DFT results

BaCaTe$_2$ in P4/mmm, at the lattice parameters of SrCaTe$_2$ by M11 => theoretical smallest direct gap 6.420 eV
Ge$_3$Si$_7$ in Imm2, +0.5% [010] uniaxial strain by TASK => theoretical smallest direct gap 0.835 eV
SrMgCu$_2$As$_2$ in P$\bar{3}$m1 by HSE06 => theoretical smallest direct gap 0.685 eV, hole mass (harmonic mean over directions) 0.118 m_e
BeMg$_2$Zn$_2$Te$_5$ in R3m, -2.4% [1$\bar{1}$00] uniaxial strain by DSH => theoretical smallest direct gap 3.086 eV
Cs3RbLi2P2 in Pm, uniaxial strain ε = -1.5% along [100] by HSEsol => theoretical smallest direct gap 1.531 eV
Sc3GaAl2N6 in P-3m1, on the lattice of Sc3InAl2N6 by HSE06 => theoretical smallest direct gap 3.213 eV
In$_5$AlP$_4$As$_2$ in P3m1, under biaxial strain of +0.8% in the (0001) plane by r2SCAN => theoretical smallest direct gap 0.896 eV
α-GeTe in R3m, under biaxial strain of +1% in the (0001) plane by HSE06 => theoretical smallest direct gap 1.067 eV
Al$_6$PAs$_2$Sb$_3$ in P3m1, +1.5% equibiaxial strain in (0001), other strain components zero by LDA => theoretical smallest direct gap 0.205 eV
HfAuAl in F-43m, +0.5% biaxial strain in the (001) plane by SCAN => theoretical smallest direct gap 0.849 eV
ScC3O6H3 in R3m by DD-RSH-CAM => theoretical smallest direct gap 7.563 eV
Sc$_2$S$_3$ in Pbcn by HSE06 => theoretical smallest direct gap 2.473 eV; vs observed: Sc2S3 (Fddd): band gap = 2.8 eV
InAl$_3$AsBi$_3$ in Amm2, at the lattice parameters of InAl$_3$AsSb$_3$ by CAM-B3LYP => theoretical smallest direct gap 2.660 eV
RbBiO$_2$ in C2/c by revM06 => theoretical smallest direct gap 4.776 eV
Sr4Br3Cl5 in Pm, +3.6% shear strain between [100] and [010] by PBEsol => theoretical smallest direct gap 4.899 eV
Al3P2Sb in I-4m2, -1% biaxial strain in the (001) plane by HSEsol => theoretical smallest direct gap 1.796 eV
SrAgSCl in P4/nmm, -2.4% [001] uniaxial strain by HSE06 => theoretical smallest direct gap 2.096 eV
Rb$_2$SrSnTe$_4$ in I$\bar{4}$2m by HSE12s => theoretical smallest direct gap 1.997 eV
InAl$_3$Ga$_2$N$_6$ in Cm, under biaxial strain of +1.5% in the (001) plane by r2SCAN+D3(BJ) => theoretical smallest direct gap 2.736 eV
Li$_2$SiF$_6$ in P$\bar{3}$1m by PBEsol => theoretical smallest direct gap 8.500 eV
Sn$_3$As$_4$ in P$\bar{4}$3m by PBEsol => theoretical smallest direct gap 0.696 eV
BeS in P4$_2$/mnm by HISS => theoretical smallest direct gap 5.455 eV
CuLa3Se7Sn in P63, hexagonal, uniaxial strain ε = -4.5% along [11-20] by HSE06 => theoretical smallest direct gap 2.058 eV
chalcopyrite MgSnP$_2$ by HSE06 => theoretical smallest direct gap 2.131 eV
half-Heusler HfCoBi in F-43m by GW (G0W0 from r2SCAN) => theoretical smallest direct gap 1.730 eV
NaMgBN$_2$ in I$\bar{4}$m2 by HSE06 => theoretical smallest direct gap 4.083 eV
scheelite-type LuVO$_4$ in I4$_1$/a by r2SCAN => theoretical smallest direct gap 2.943 eV; vs observed: LuVO4 (I41/amd): band gap = 3.8 eV (single crystal)
In3Ga5P2As6 in R3m, +1.2% shear strain between [1-100] and [0001] by HSE06 => theoretical smallest direct gap 0.647 eV, energy relative to the unstrained cell 0.382 meV/atom, shear stress 0.419 GPa
MgZn4S3Se2 in R3m, +3.6% uniaxial strain along [1-100] by GW (G0W0 from r2SCAN) => theoretical smallest direct gap 2.840 eV
Al$_2$GeO$_5$ in Cmcm by rev-vdW-DF2 => theoretical smallest direct gap 4.200 eV
K$_2$S$_2$O$_5$ in P2$_1$/m, -2.25% equibiaxial strain in (001), other strain components zero by SCAN0 => theoretical smallest direct gap 5.997 eV
InAlN2 in R-3m, at 6 GPa by r2SCAN0 => theoretical smallest direct gap 4.927 eV; vs observed: Al0.5In0.5N (alloy, wurtzite, P63mc): optical gap = 2.56 eV (film, sputtered on sapphire, degenerate n-type 10^20-10^21 cm-3, Burstein-Moss shifted)